Simulation summary

With PBEsol, we obtain for a neutral Sb vacancy (site 2 of 5) in In5AlPSb5 (P1) (36-atom cell, from the pure elements) (remark: doubtful) a formation energy of 2.48 eV. Calculations on a neutral Ni-on-Pt antisite in NiPtV6 (No. 200) (32 atoms per supercell, pure elements as reference) with HSE06 (remark: doubtful: it includes the strain energy of another functional's geometry) yield a formation energy of 1.72 eV. Calculations on a neutral P-on-As antisite (next to 4 In) in GaIn7P4As4 (No. 25) (32 atoms per supercell, pure elements as reference) with HSE06 (remark: doubtful: it includes the strain energy of another functional's geometry) yield a formation energy of 0.02 eV. With HSE06, we obtain for a neutral missing Ti atom (site 3 of 3) in VTi3Si2Ge2 (No. 47) (32 atoms per supercell, pure elements as reference) (remark: doubtful: it includes the strain energy of another functional's geometry) a formation energy of 2.33 eV. Calculations on a neutral interstitial C atom in Al3Au4 (No. 139) (35 atoms per supercell, pure elements as reference) with r2SCAN yield a formation energy of 2.03 eV. With r2SCAN+D3(BJ), we obtain for a neutral In interstitial in Sc6InS4 (P21/m) (44-atom cell, from the pure elements) (remark: doubtful: it includes the strain energy of another functional's geometry) a formation energy of 3.20 eV. With OFR2, we obtain for a neutral missing Ti atom (6-fold site) in PtTi10Sb5 (No. 97) (32 atoms per supercell, pure elements as reference) (remark: doubtful: it includes the strain energy of another functional's geometry) a formation energy of 1.74 eV. With LDA, we obtain for a neutral missing Ni atom (5-fold site) in Ni3La2MgSb4 (No. 115) (30 atoms per supercell, pure elements as reference) (remark: doubtful: it includes the strain energy of another functional's geometry) a formation energy of 0.37 eV. With PET-OMat-S (machine-learned potential), we obtain for a neutral missing Mg atom (site 5 of 5) in InAgMg14 (No. 123) (32 atoms per supercell, pure elements as reference) a formation energy of 0.66 eV. With r2SCAN, we obtain for a neutral missing Te atom (site 3 of 4) in MoTiW2Te8 (No. 1) (24 atoms per supercell, pure elements as reference) (remark: doubtful: it includes the strain energy of another functional's geometry) a formation energy of 3.04 eV. With HSE06, we obtain for a neutral Hf-on-Cu antisite (site 4 of 4) in HfCu8In3 (P3m1) (36-atom cell, from the pure elements) (remark: doubtful: it includes the strain energy of another functional's geometry) a formation energy of 1.76 eV. With PET-OMat-S (machine-learned potential), we obtain for a neutral Pt-on-Mg antisite in PdPtTiMg (No. 216) (32 atoms per supercell, pure elements as reference) a formation energy of 0.45 eV. Calculations on a neutral missing Ag atom in AgAu9Mg2 (No. 123) (48 atoms per supercell, pure elements as reference) with r2SCAN+SOC (remark: doubtful: it includes the strain energy of another functional's geometry) yield a formation energy of 0.58 eV. With PBEsol, we obtain for a neutral Ti-on-Au antisite in AuTi3C (No. 63) (30 atoms per supercell, pure elements as reference) a formation energy of 1.63 eV. With r2SCAN, we obtain for a neutral missing Ag atom (4-fold site) in Ag5SrSe4 (No. 71) (30 atoms per supercell, pure elements as reference) (remark: doubtful: it includes the strain energy of another functional's geometry) a formation energy of 0.66 eV. With BEEF-vdW, we obtain for a neutral missing Ge atom (site 3 of 3) in Pd4La2Ge3As (No. 99) (30 atoms per supercell, pure elements as reference) (remark: doubtful: it includes the strain energy of another functional's geometry) a formation energy of 1.49 eV. With r2SCAN, we obtain for a neutral Si-on-Mn antisite (site 2 of 2) in MnNa2SiSe4 (No. 81) (32 atoms per supercell, pure elements as reference) a formation energy of 3.15 eV. Calculations on a neutral interstitial H atom in GaIn2ScO6 (No. 8) (30 atoms per supercell, pure elements as reference) with r2SCAN yield a formation energy of 0.87 eV. With LDA, we obtain for a neutral missing Ca atom in CaSb3 (No. 12) (32-atom host supercell, Sb-rich regime) (remark: doubtful: it includes the strain energy of another functional's geometry) a formation energy of 1.38 eV. Calculations on a neutral Pt vacancy (next to 6 Ca and 3 Sn) in CaPtSn (P31m) (27-atom cell, from the pure elements) with r2SCAN+D3(BJ)-ATM+SOC yield a formation energy of 1.82 eV. With PBEsol, we obtain for a neutral As-on-Al antisite (site 2 of 2) in In3AlAs4 (Pm) (32-atom cell, from the pure elements) (remark: doubtful) a formation energy of 1.74 eV. With SevenNet-0+D3(BJ) (machine-learned potential), we obtain for a neutral interstitial H atom in InCd2SbO6 (No. 146) (30 atoms per supercell, pure elements as reference) a formation energy of -0.11 eV. Calculations on a neutral O interstitial in Ti3Si (Pm-3n) (32-atom cell, Si-rich) with r2SCAN yield a formation energy of -3.99 eV. Calculations on a neutral Zn-on-Pd antisite in Zn3Pd (No. 139) (36-atom host supercell, Zn-rich regime) with r2SCAN yield a formation energy of 0.05 eV.